Simulation summary

| Crystal | Space group | System | Theory | Remark | Result |
|---|---|---|---|---|---|
| a-GaZnO (Ga:Zn = 1:2) | - | O atom (bonded to 1 Ga and 2 Zn; 2.93 Å from the defect) at interstitial H (charge -1; as a hydroxyl; nearest metals Zn at 2.5 Å, Zn at 2.7 Å, Zn at 2.8 Å, Ga at 2.9 Å and Ga at 3.0 Å) | DFT (r2SCAN) | such values missed their lab check; a learned potential made the glass; it may ionize in a larger cell; metals trap two of the electrons, and in HSE06 such forms are almost never as stable as charge +1 | ¹⁷O quadrupole coupling constant (C_Q) 5.23 MHz; electric field gradient asymmetry parameter 0.85 |
| conversion of Ta(NH$_{2}$)Cl$_{5}$* + H* to Ta(NH$_{2}$)Cl$_{4}$* + HCl* on the N termination of ε-TaN(10$\bar{1}$1) | - | - | harmonic transition-state theory on RPBE//rev-vdW-DF2 | only an estimate, as no saddle converged; a reactant or product has no intact minimum | log₁₀(k$_{1}$/s⁻¹), forward step, per site with θ = 1 for each adsorbed reactant, T = 200 °C -23.7; log₁₀(k$_{1}$/s⁻¹), forward step, per site with θ = 1 for each adsorbed reactant, T = 300 °C -17.2; log₁₀(k$_{1}$/s⁻¹), forward step, per site with θ = 1 for each adsorbed reactant, T = 400 °C -12.6 |
| PtSi | Pnma, No. 62 | random distribution of platinum vacancies, c = 6.0/100 per lattice site, or 12% relative to Pt sites only | r²SCAN on PBEsol geometries | the perfect host distorts too | rough proportion of the projected density of states (PDOS) at the Fermi energy due to silicon 27 %; rough proportion of the projected density of states (PDOS) at the Fermi energy due to platinum 73 % |
| Re$_{2}$C | P6$_{3}$/mmc, No. 194 | relaxed using the r2SCAN functional | LAK + Boltzmann transport with a constant mean free path | the same calculation in r2SCAN missed its lab check; so anisotropic that a polycrystal's value can lie far from the mean | weak-field ordinary Hall coefficient at 295 K with the magnetic field along the a axis 0.730 ×10⁻¹⁰ m³/C; low-field ordinary Hall coefficient R$_{H}$ at 295 K for B ∥ c -2.19 ×10⁻¹⁰ m³/C; direction-averaged ordinary low-field Hall coefficient R$_{H}$ at 295 K (negative for electrons) -0.244 ×10⁻¹⁰ m³/C |
| gaseous Cu(C2H4)⁻ | - | singlet, in loosely held pieces, anion of: (ethylene)copper | ωB97X-D3(BJ) | - | distance between the closest pair of copper and carbon atoms 4.216 Å |
| neutral complex [CaCl(OH)(H$_{2}$O)$_{5}$] in water | - | distorted pentagonal bipyramidal, singlet | ωB97M-V/SMD//B3LYP-D4 with no outer waters | - | IAO-derived charge on the calcium atom 1.75 e; IAO-derived charge of ligand Cl -0.92 e; mean q$_{IAO}$ per H₂O ligand -0.02 e; IAO partial charge of the OH ligand -0.73 e; IAO partial charge of the most positively charged hydrogen atom 0.428 e |
| Ge substituting for one Si atom at a depth of 5.6 Å in Si-terminated ZrSi$_{2}$(021) | - | axes c < a < b | RPBE on rescaled rev-vdW-DF2 geometries | the same calculation in rev-vdW-DF2 missed its lab check on pure metals | substitution energy E$_{sub}$ (Ge on the Si site, elemental solid reference states) 0.22 eV |
| amorphous MoO3 with 4.1 OH per nm² (a model of molybdenum's native oxide) | - | reaction OH* + H2 → H* + H2O, 1.46 nm² cell | r²SCAN+rVV10 | this method missed its lab check on barriers; a higher saddle may lie on the way; a lower path may exist; one patch of a glass that a learned potential made | activation barrier relative to the adsorbed state 1.32 eV; transition-state energy relative to the separated reactants 1.20 eV |
| the gas-phase dissociative ionization e⁻ + Ru(CO)3(NCMe) → Ru(CO)2(NCMe)⁺ + CO + 2 e⁻ | - | NCMe: acetonitrile | B2GP-PLYP-D3(BJ)//ωB97X-D3(BJ) | not checked against measurements | reaction threshold energy from thermochemistry at 0 K 8.52 eV |
| formation of RuO$_{2}$(OH)$_{2}$ from RuO$_{4}$ and H$_{2}$ via gas-phase addition | - | - | transition-state theory with Eckart tunneling on PW6B95-D3(BJ)//ωB97X-D3(BJ) | not checked against measurements; may be far slower at low pressure | common logarithm of the high-pressure limiting rate coefficient in cm³ molecule⁻¹ s⁻¹ at 100 °C -19.4; common logarithm of the high-pressure limiting rate coefficient in cm³ molecule⁻¹ s⁻¹ at 200 °C -17.8; common logarithm of the high-pressure limiting rate coefficient in cm³ molecule⁻¹ s⁻¹ at 300 °C -16.7; common logarithm of the high-pressure limiting rate coefficient in cm³ molecule⁻¹ s⁻¹ at 400 °C -15.9 |
| amorphous Al$_{2}$O$_{3}$ with 7.2 OH/nm² | - | reaction AsH3 → AsH2* + H* (with the H going to the surface's O), 1.11 nm² surface unit cell, gas-phase pressure of 10 Pa | transition-state theory on optB88-vdW//r²SCAN+rVV10 | r2SCAN+rVV10 missed its lab check on sticking probabilities; a lower path may exist; one patch of a glass that a learned potential made; the product can fall back, so it assumes a further step that takes 1 s; the slab has a lower form | log₁₀ of the net reaction rate per surface site (s⁻¹) at 150 °C, side reactions ignored -12.9; log₁₀ of the net reaction rate per surface site (s⁻¹) at 250 °C, side reactions ignored -12.6; log₁₀ of the net reaction rate per surface site (s⁻¹) at 350 °C, side reactions ignored -12.3; log₁₀ of the net reaction rate per surface site (s⁻¹) at 450 °C, side reactions ignored -12.1 |
| Si at the Σ5 (310)[001] symmetric tilt grain boundary in fcc Al | - | substituting on the most compressed Al site, one solute atom per 1.01 nm² | DFT (r2SCAN) | this method missed its lab check | E$_{seg}$ relative to a substitutional site in bulk Al (negative if bound) -0.04 eV |